diffusion of the Si vacancy along the coincidence interface of Si-terminated CoSi2(111) with Ta-terminated WC-type TaN(0001), matched at 7:12 surface cells, rotated by 10.9°, TaN strained by -2.2% and -2.2% by DFT-r2SCAN (remark: this method missed its lab check; an idealized interface; may depend on the cell's width) → E_seg relative to the same defect in bulk CoSi2 (negative = bound) -1.57 eV